Calculated properties

## HfSi (Cmcm)
DFT (r2SCAN) results
electron-phonon coupling constant λ: 0.169
conduction-electron mean free path at room temperature: 20.44 nm

## Hf3TiC2N2 (Pmm2)
DFT (r2SCAN) results
electron-phonon coupling constant λ: 0.371
conduction-electron mean free path at room temperature: 9.376 nm

## Ag (No. 225)
DFT (PBEsol) results
electron-phonon coupling constant λ: 0.124
conduction-electron mean free path at room temperature: 52.85 nm
experiment: electron–phonon coupling constant = 0.11 (tunnelling)

## Ti3NbAl4 (No. 12)
DFT (r2SCAN) results
electron-phonon coupling constant λ: 0.389
conduction-electron mean free path at room temperature: 6.225 nm

## Ti2NbIr (No. 40)
DFT (r2SCAN) results
electron-phonon coupling constant λ: 0.865
conduction-electron mean free path at room temperature: 1.879 nm

## Ba2TiTaO6 (No. 225)
DFT (r2SCAN) results
electron-phonon coupling constant λ: 0.170
conduction-electron mean free path at room temperature: 13.20 nm

## Ta2NbWRu2 (Cmmm)
DFT (r2SCAN) results
electron-phonon coupling constant λ: 0.501
conduction-electron mean free path at room temperature: 7.494 nm

## Ta2AuAl (No. 35), same cell size and shape as Ta2AuZn
DFT (r2SCAN) results
remark: doubtful
electron-phonon coupling constant λ: 0.442

## TaTiB4 (No. 47), 1/1 superlattice
DFT (PBEsol) results
electron-phonon coupling constant λ: 0.296
conduction-electron mean free path at room temperature: 17.25 nm

## fluorite-type LaH2 (Fm-3m), +1% biaxial strain in the (110) plane
DFT (PBEsol) results
electron-phonon coupling constant λ: 0.196
conduction-electron mean free path at room temperature: 10.56 nm

## Ta2WVC4 (Amm2)
DFT (r2SCAN) results
remark: doubtful
electron-phonon coupling constant λ: 1.186
conduction-electron mean free path at room temperature: 1.389 nm

## WP2 (C2/m), +1.8% shear strain between [100] and [010]
DFT (r2SCAN) results
electron-phonon coupling constant λ: 0.372
conduction-electron mean free path at room temperature: 5.609 nm

## Ti3MoCo2 (No. 42)
DFT (PBEsol) results
remark: doubtful
electron-phonon coupling constant λ: 0.807
conduction-electron mean free path at room temperature: 0.966 nm

## TaTiN2 (No. 31), same cell size and shape as TaWN2
DFT (PBEsol) results
electron-phonon coupling constant λ: 0.753
conduction-electron mean free path at room temperature: 1.891 nm

## TiSi (No. 63)
DFT (r2SCAN) results
electron-phonon coupling constant λ: 0.152
conduction-electron mean free path at room temperature: 15.21 nm

## Zr3TaC4 (No. 65)
DFT (r2SCAN) results
electron-phonon coupling constant λ: 0.419
conduction-electron mean free path at room temperature: 9.285 nm

## ordered Hf0.5Zr0.5Al (No. 38)
DFT (r2SCAN) results
electron-phonon coupling constant λ: 0.447
conduction-electron mean free path at room temperature: 5.242 nm

## ScNiCu (No. 63)
DFT (r2SCAN) results
electron-phonon coupling constant λ: 0.338
conduction-electron mean free path at room temperature: 6.231 nm

## V2CGe (P63/mmc), +3.38% shear strain between [1-100] and [11-20]
DFT (PBEsol) results
electron-phonon coupling constant λ: 0.424
conduction-electron mean free path at room temperature: 5.070 nm

## HfTaAl4 (F-43m), on the lattice of HfZrAl4
DFT (r2SCAN) results
electron-phonon coupling constant λ: 0.377
conduction-electron mean free path at room temperature: 6.978 nm

## VZn7 (No. 225)
DFT (r2SCAN) results
electron-phonon coupling constant λ: 0.216
conduction-electron mean free path at room temperature: 15.96 nm

## rock-salt TaC, under biaxial strain of +1.6% in the (110) plane, other dimensions fixed
DFT (r2SCAN) results
remark: doubtful
electron-phonon coupling constant λ: 1.192
conduction-electron mean free path at room temperature: 2.821 nm
experiment: unstrained TaC (Fm-3m): electron–phonon coupling constant = 0.62

## VRh (Cmmm)
DFT (r2SCAN) results
electron-phonon coupling constant λ: 0.242
conduction-electron mean free path at room temperature: 11.08 nm

## ordered Hf0.5Ti0.5GeSi (No. 5)
DFT (r2SCAN) results
electron-phonon coupling constant λ: 0.362
conduction-electron mean free path at room temperature: 10.32 nm

## WTaGeSi3 (No. 38)
DFT (r2SCAN) results
electron-phonon coupling constant λ: 0.229
conduction-electron mean free path at room temperature: 13.77 nm

## fcc Pt, (110) biaxial strain, ε = +0.5%
DFT (r2SCAN) results
electron-phonon coupling constant λ: 0.697
conduction-electron mean free path at room temperature: 5.039 nm
experiment: unstrained Pt (Fm-3m): electron–phonon coupling constant = 0.6 (empirical, from tunnelling, Tc and specific heat)

## Cu2Si (Immm)
DFT (r2SCAN) results
electron-phonon coupling constant λ: 0.456
conduction-electron mean free path at room temperature: 11.04 nm

## Ga2Zn (No. 12)
DFT (PBEsol) results
electron-phonon coupling constant λ: 0.957
conduction-electron mean free path at room temperature: 7.678 nm

## ordered TaGe0.5Si1.5 (No. 5)
DFT (r2SCAN) results
electron-phonon coupling constant λ: 0.347
conduction-electron mean free path at room temperature: 9.175 nm

## TaMoCo2 (No. 65)
DFT (r2SCAN) results
electron-phonon coupling constant λ: 0.636
conduction-electron mean free path at room temperature: 4.699 nm

## Ti4Mo3Cu (Pmmm)
DFT (r2SCAN) results
electron-phonon coupling constant λ: 0.804
conduction-electron mean free path at room temperature: 2.686 nm

## WMo2VC4 (No. 25)
DFT (r2SCAN) results
electron-phonon coupling constant λ: 0.534
conduction-electron mean free path at room temperature: 5.311 nm